According to RPBE on rescaled r2SCAN geometries, a free-standing (110) slab, 0.69 nm thick, of PtAl [P2_13] (atomic layers: 12, termination: Al on both faces, as-cut spacing to next Al/Pt layer: 0.65 Å) has a N(EF) of 0.579 states/(eV atom). At the LDA on PBEsol geometries level, randomly distributed substitutional Zr on Al sites in Al3Zr [I4/mmm] (D0_23 structure, 5.8 defects per 100 lattice sites, i.e. 8% of the Al sublattice) shows a N(EF) of 0.39 states/(eV atom).